Computed values

V2MoSi [P42/mmc]
functional: r²SCAN
E_form: -0.49 eV atom⁻¹

Sr2Rh4ZnSn3 [P-4m2]
functional: HSE
E_form: -0.72 eV atom⁻¹